Computed values

| Formula | Space group | Theory | Result |
|---|---|---|---|
| V5Pt4Ni | #123 | GGA-PBEsol | formation enthalpy -0.5 eV per atom |
| Pt4BiSb3Se4 | Cm | r²SCAN | mass density 10.09 g/cc; average nearest-neighbor distance 2.623 Å; length of lattice vector a 10.52 Å; cell length b 8.170 Å; c-axis length 8.213 Å; β angle of the conventional unit cell 128.8 deg |
| CoPt3Ni2 | #12 | LDA | electronic DOS in a window of about ±0.2 eV centered on the Fermi energy 1.423 states/eV per atom; spin polarization near the Fermi level -59.24 %; maximum site-projected spin moment 1.764 μB |
| KSn2Se2S2 | P1 | HSE | cell volume per atom 32 Å³ per atom |